Computed values

| Compound | Symmetry | Case | Method | Remark | Result |
|---|---|---|---|---|---|
| TiCo2CuAlGa | Amm2, #38 | - | mBEEF | - | density of states within about 0.4 eV of the Fermi level 0.573 states/eV per atom |
| LaOsAl4 | Pmma | +2.4% biaxial strain in the (010) plane | BEEF-vdW | - | density of states within about 0.4 eV of the Fermi level 0.424 states/eV per atom; mean in-plane stress, positive in tension 3.106 GPa |
| Zr4C2NO | P2/m | - | r²SCAN | - | density of states within about 0.4 eV of the Fermi level 0.268 states/eV per atom; energy relative to the Cmmm order -21.16 meV/atom |
| MnGa6 | Cmcm, #63 | - | WC | - | density of states within about 0.4 eV of the Fermi level 0.333 states/eV per atom |
| Sn2S2TeSe | Pmc21, #26 | - | rev-vdW-DF2 | - | density of states within about 0.4 eV of the Fermi level 0.212 states/eV per atom |
| MoPt2Al4 | R-3m, #166 | - | PBEsol | - | density of states within about 0.4 eV of the Fermi level 0.658 states/eV per atom; shear modulus (Hill average) 73.92 GPa; Young's modulus (Hill average) 193.5 GPa; elastic constant C11 276.1 GPa; elastic constant C12 119.0 GPa; elastic constant C13 114.4 GPa |
| Hf3Nb3Ru4Ir2 | P4/mmm | on the lattice of Hf3Zr3Ru4Ir2 | r²SCAN | - | density of states within about 0.4 eV of the Fermi level 1.106 states/eV per atom |
| CaNi2Sb2O4Se2 | I4/mmm, #139 | - | r2SCAN+rVV10 | - | density of states within about 0.4 eV of the Fermi level 0.457 states/eV per atom |
| C2H3HgClN | P21/m, #11 | - | r2SCAN+D3(BJ) | - | density of states within about 0.4 eV of the Fermi level 0.076 states/eV per atom |
| Nb8CuNi3Al12 | R-3m, #166 | - | r²SCAN | - | density of states within about 0.4 eV of the Fermi level 0.514 states/eV per atom |
| NpSi3 | P4/mmm, #123 | - | PBEsol | - | density of states within about 0.4 eV of the Fermi level 1.141 states/eV per atom; largest spin moment on one atom 2.251 μB |
| La3Ni2Sn7 | Cmmm | -2.4% uniaxial strain along [010], other dimensions held | optPBE-vdW | - | density of states within about 0.4 eV of the Fermi level 0.445 states/eV per atom |
| Co2Ag2CuRh | C2/m | - | HSEsol | - | density of states within about 0.4 eV of the Fermi level 0.317 states/eV per atom; spin polarisation near the Fermi level -24.89 %; largest spin moment on one atom 2.288 μB |
| ZrNbW4Cr2N4 | I4mm, #107 | +2.4% uniaxial deformation along [001] | r²SCAN | - | density of states within about 0.4 eV of the Fermi level 0.359 states/eV per atom; uniaxial stress, positive in tension 9.220 GPa |
| Nb4Mn2Ir4NiPtAl4 | I-42m, #121 | - | HSE03 | - | density of states within about 0.4 eV of the Fermi level 0.459 states/eV per atom |
| Fe2PtPd4Ni5 | Pm, #6 | +0.75% equibiaxial strain in (001) | PBEsol | - | density of states within about 0.4 eV of the Fermi level 1.058 states/eV per atom; spin polarisation near the Fermi level -49.14 %; largest spin moment on one atom 3.041 μB; energy relative to the unstrained cell 1.401 meV/atom; mean in-plane stress, positive in tension 2.407 GPa |
| V2Pt3S4Se6 | P3m1, #156 | -0.75% equibiaxial strain in (0001) | rev-vdW-DF2 | - | density of states within about 0.4 eV of the Fermi level 0.481 states/eV per atom; spin polarisation near the Fermi level 62.86 %; largest spin moment on one atom 1.296 μB; energy relative to the unstrained cell 0.785 meV/atom; mean in-plane stress, positive in tension -0.917 GPa |
| Ag9InSn2 | P-6m2 | - | r²SCAN | - | density of states within about 0.4 eV of the Fermi level 0.282 states/eV per atom |
| VPt2SSe5 | P3m1, #156 | moments aligned ferromagnetically | r2SCAN+rVV10 | - | density of states within about 0.4 eV of the Fermi level 0.394 states/eV per atom; spin polarisation near the Fermi level 63.09 %; largest spin moment on one atom 1.696 μB |
| TaW3Se6Te2 | P-6m2, #187 | - | mBEEF | doubtful: the average over energy may be far from the value at the Fermi level itself, and can even change the other way | density of states within about 0.4 eV of the Fermi level 0.249 states/eV per atom |
| In5Zn | Pmma | - | LDA (VWN) | - | density of states within about 0.4 eV of the Fermi level 0.424 states/eV per atom |
| Mo2Co5NiAl4 | I4/mmm | - | rev-vdW-DF2 | - | density of states within about 0.4 eV of the Fermi level 0.662 states/eV per atom |
| Sr4CuAuAs2 | P4/mmm, #123 | ordered, space group P4/mmm, 33% unlike pairs | PBEsol | doubtful | density of states within about 0.4 eV of the Fermi level 0.433 states/eV per atom |
| Fe5Ge2 | Ibam, #72 | +1% equibiaxial strain in (001) | HSE06 | - | density of states within about 0.4 eV of the Fermi level 0.362 states/eV per atom; spin polarisation near the Fermi level -31.66 %; largest spin moment on one atom 2.942 μB |
| ScIn2SiS2 | C2/c | at 2 GPa | BEEF-vdW | - | density of states within about 0.4 eV of the Fermi level 0.237 states/eV per atom |
| Sc3YN2 | P63/mmc | at 4 GPa | MVS | - | density of states within about 0.4 eV of the Fermi level 0.675 states/eV per atom |
| Cd3HfRh8 | P3m1 | on the lattice of Mg3HfRh8 | r2SCAN+rVV10+SOC | - | density of states within about 0.4 eV of the Fermi level 0.687 states/eV per atom |
| Cr4Al11 | P-1, #2 | +2.4% uniaxial deformation along [100] | TM | - | density of states within about 0.4 eV of the Fermi level 0.458 states/eV per atom; spin polarisation near the Fermi level -36.59 %; largest spin moment on one atom 1.761 μB |
| Hf4MoGe3 | I4/mcm | - | PBEsol | - | density of states within about 0.4 eV of the Fermi level 0.542 states/eV per atom; shear modulus (Hill average) 74.32 GPa; Young's modulus (Hill average) 193.3 GPa; elastic constant C11 300.7 GPa; elastic constant C12 118.8 GPa; elastic constant C13 82.72 GPa |
| URuGa5 | P4/mmm, #123 | uniaxial ε_[001] = +2.4%, ε⊥ = 0 | PBEsol | - | density of states within about 0.4 eV of the Fermi level 0.871 states/eV per atom; largest spin moment on one atom 1.742 μB; energy relative to the unstrained cell 5.564 meV/atom; uniaxial stress, positive in tension 4.094 GPa |
| Hf2ZrTaS8 | P3m1, #156 | pressurized to 8 GPa | r2SCAN+D3(BJ) | - | density of states within about 0.4 eV of the Fermi level 0.221 states/eV per atom |
| Nb2MoO8 | C2/m, #12 | using the V2MoO8 cell parameters | LDA | - | density of states within about 0.4 eV of the Fermi level 0.128 states/eV per atom |